Simulation summary

DFT-r2SCAN predicts that 6H-SiC (biaxially strained by -1% in the (10-10) plane) has a minimum optical phonon frequency ω$_{min}$ at the Γ point (imaginary modes negative) of 146.6 cm^-1, a mean clamped-ion dielectric constant of 6.568 and a static refractive index n(0) averaged over directions of 2.563. In the lab, unstrained SiC (6H, P63mc) shows an electronic permittivity of 6.7 (300 K) and a refractive index of 2.7.

DFT-PBEsol gives Li$_{2}$O in P4$_{2}$/mnm, tetragonal (P42/mnm starting geometry) a minimum optical phonon frequency ω$_{min}$ at the Γ point (imaginary modes negative) of 148.7 cm^-1.

DFT-r2SCAN predicts that SrTiF$_{6}$ in R-3m, rhombohedral (biaxially strained by -0.75% in the (0001) plane) has a minimum optical phonon frequency ω$_{min}$ at the Γ point (imaginary modes negative) of -55.94 cm^-1, a mean clamped-ion dielectric constant of 2.533, a static refractive index n(0) averaged over directions of 1.592 and a Δn (n$_{e}$ − n$_{o}$) of 0.039.

PET-OMat-S (machine-learned potential) predicts that Sc$_{3}$Ru$_{2}$Ga in P4/mmm, tetragonal has a minimum optical phonon frequency ω$_{min}$ at the Γ point (imaginary modes negative) of 94.25 cm^-1.

PET-MAD-S 1.6 (machine-learned potential) predicts that BaCd2AuZn in I4mm has a minimum optical phonon frequency ω$_{min}$ at the Γ point (imaginary modes negative) of 62.84 cm^-1.

DFT-HSE06 gives NiO$_{2}$F in C222$_{1}$, orthorhombic a minimum optical phonon frequency ω$_{min}$ at the Γ point (imaginary modes negative) of 112.8 cm^-1.

DFT-PBEsol gives Mo3W3Pt2 in R32 (on the lattice of Ta3Mo3Pt2) a minimum optical phonon frequency ω$_{min}$ at the Γ point (imaginary modes negative) of 78.73 cm^-1.

DFT-PBEsol predicts that WRuCoCu in Pmmm, orthorhombic has a minimum optical phonon frequency ω$_{min}$ at the Γ point (imaginary modes negative) of 107.2 cm^-1.

DFT-r2SCAN predicts that PbGe$_{2}$ in I4$_{1}$/amd, tetragonal (remark: metallic, and in good metals electrons carry most of the heat; the lattice part leaves out scattering by electrons, so may be too high) has a minimum optical phonon frequency ω$_{min}$ at the Γ point (imaginary modes negative) of 36.45 cm^-1, an isotropic average of the lattice thermal conductivity tensor at room temperature of 11.75 W m-1 K-1, an in-plane (⊥ c) lattice thermal conductivity at room temperature of 12.85 W m-1 K-1 and a Tr(κ$_{L}$)/3 at room temperature with zero isotopic mass variance of 12.07 W m-1 K-1.

DFT-PBEsol predicts that Ni$_{3}$AgAu$_{2}$In$_{6}$ in R-3, rhombohedral (biaxially strained by +3% in the (0001) plane) has a minimum optical phonon frequency ω$_{min}$ at the Γ point (imaginary modes negative) of 56.94 cm^-1.

GAM predicts that Mg2SiTe4 in I-42m has a minimum optical phonon frequency ω$_{min}$ at the Γ point (imaginary modes negative) of 44.68 cm^-1, a mean clamped-ion dielectric constant of 6.133, a static refractive index n(0) averaged over directions of 2.477 and a Δn (n$_{e}$ − n$_{o}$) of 0.042.

DFT-r2SCAN predicts that Cs$_{2}$AgCl$_{7}$ in I4/mmm, tetragonal (+2.4% strain along [001], no Poisson relaxation) has a minimum optical phonon frequency ω$_{min}$ at the Γ point (imaginary modes negative) of 35.39 cm^-1.